Within HSE06, N on O's site next to Ti on Zr's site in monoclinic ZrO2 (P21/c) (charge +2, spin 1/2, on the O site with 3 Zr at a mean 2.09 Å, about C1 symmetry, nucleus: Zr with 7 O at 2.07 to 2.28 Å, 3.12 Å from the atom with the most spin) is found to have a Voronoi spin population of the atom of 0.007 electrons, a s-orbital spin population in the atom's PAW sphere of 0.002 electrons, an integrated p spin density inside the atomic PAW sphere of 0.001 electrons and a d-orbital spin population in the atom's PAW sphere of 0.004 electrons.
A complex of a substitutional P impurity and a substitutional Bi impurity in diamond-cubic Ge (Fd-3m, cubic) (at the measured lattice, charge +1, spin 1/2, about Cs symmetry, nucleus: Ge with 3 Ge at 2.42 to 2.44 Å and 1 Bi at 2.70 Å, 4.52 Å from the atom with the most spin, mean of 2 alike) was studied in HSE06 (remark: this charge is never the stable one), where its Voronoi spin population of the atom equals 0.094 electrons, its s-orbital spin population in the atom's PAW sphere equals 0.006 electrons, its integrated p spin density inside the atomic PAW sphere equals 0.043 electrons and its d-orbital spin population in the atom's PAW sphere equals 0.001 electrons.
Sr on Hf's site next to a vacancy of O in monoclinic HfO2 (P21/c) (charge +1, spin 1/2, on the O site with 3 Hf at a mean 2.08 Å, about C1 symmetry, nucleus: Hf with 7 O at 2.05 to 2.19 Å, 2.06 Å from the atom with the most spin) was studied in DD-PBE0 on HSE06 geometries (remark: this charge is never the stable one), where its Voronoi spin population of the atom equals -0.022 electrons.
Within HSE06, Ru on the Si site in 3C-SiC (F-43m, cubic) (3C polytype, charge +1, spin 1/2, about D2d symmetry, nucleus: Ru with 4 C at 1.96 Å, part of the defect and with the most spin) is found to have a Voronoi spin population of the atom of 0.727 electrons, a s-orbital spin population in the atom's PAW sphere of 0.005 electrons, an integrated p spin density inside the atomic PAW sphere of -0.005 electrons, a d-orbital spin population in the atom's PAW sphere of 0.697 electrons and a f-orbital spin population in the atom's PAW sphere of -0.001 electrons.
A complex of Zr on the Y site and F on the O site in bixbyite Y2O3 (charge -1, spin 1/2, on the Y site with 6 O at a mean 2.28 Å, about C1 symmetry, nucleus: Y with 6 O at 2.24 to 2.38 Å, 3.71 Å from the atom with the most spin) was studied in HSE06, where its Voronoi spin population of the atom equals 0.133 electrons, its s-orbital spin population in the atom's PAW sphere equals 0.005 electrons, its integrated p spin density inside the atomic PAW sphere equals 0.021 electrons, its d-orbital spin population in the atom's PAW sphere equals 0.061 electrons and its f-orbital spin population in the atom's PAW sphere equals 0.005 electrons.
Within r²SCAN on HSE06 geometries, Bi on Si's site next to a vacancy of Si in diamond cubic Si (Fd-3m) (charge 0, spin 1/2, about Cs symmetry, nucleus: Bi with 3 Si at 2.71 Å, part of the defect, 3.35 Å from the atom with the most spin) (remark: the ground state is unsure; may be spin-contaminated) is found to have a Voronoi spin population of the atom of 0.002 electrons.
Within PBEsol on HSE06 geometries, Hg on the Si site in zincblende Si0.5Ge0.5 (an ordered alloy, charge 0, spin 1, about C3v symmetry, nucleus: Ge with 4 Si at 2.40 to 2.41 Å, 3.83 Å from the atom with the most spin, mean of 6 alike) (remark: the ground state is unsure) is found to have a Voronoi spin population of the atom of 0.030 electrons.
Within r²SCAN on HSE06 geometries, a complex of interstitial H and a Si antisite on the Hf site in HfSiO4 (I41/amd, tetragonal) (charge 0, spin 1/2, about C1 symmetry, nucleus: Hf with 8 O at 2.07 to 2.27 Å, 6.97 Å from the atom with the most spin) (remark: this charge is never the stable one) is found to have a Voronoi spin population of the atom of 0.001 electrons.
Au on Ga's site in zinc-blende GaP (F-43m) (charge -1, spin 1/2, about Cs symmetry, nucleus: P with 4 Ga at 2.36 to 2.38 Å, 7.69 Å from the atom with the most spin, mean of 2 alike) was studied in HSE06, where its Voronoi spin population of the atom equals 0.023 electrons, its s-orbital spin population in the atom's PAW sphere equals 0.002 electrons and its integrated p spin density inside the atomic PAW sphere equals 0.013 electrons.
Within r²SCAN on HSE06 geometries, a complex of a vacant O site and Y on the Zr site in ordered Hf0.5Zr0.5O2 (Pc, monoclinic) (polar orthorhombic phase, Hf and Zr in alternate (001) planes, charge 0, spin 1/2, on the O site with 1 Hf and 2 Zr at a mean 2.11 Å, about C1 symmetry, nucleus: Hf with 6 O at 2.03 to 2.20 Å, with the most spin) is found to have a Voronoi spin population of the atom of 0.236 electrons.
Li on Ga's site next to Si on Ga's site in wurtzite GaN (P63mc) (charge +1, spin 1, about C1 symmetry, nucleus: Si with 4 N at 1.73 to 1.80 Å, part of the defect, 3.87 Å from the atom with the most spin) was studied in DD-PBE0 on HSE06 geometries, where its Voronoi spin population of the atom equals -0.001 electrons.
Within r²SCAN on HSE06 geometries, a complex of Ge on the La site and F on the O site in hexagonal La2O3 (charge +1, spin 1/2, on the O site with 6 La at a mean 2.73 Å, about Cs symmetry, nucleus: La with 6 O at 2.33 to 2.69 Å and 1 F at 2.69 Å, 3.97 Å from the atom with the most spin, mean of 2 alike) (remark: this charge is never the stable one) is found to have a Voronoi spin population of the atom of 0.006 electrons.